Calculated properties

DFT (PBE) gives the cubic Laves phase Al2Ca(311) surface a surface energy σ of 0.93 J m-2.
r²SCAN+rVV10 gives the (001) surface of SrIr2Ge2 (I4/mmm) (another cut) a surface energy σ of 1.23 J m-2.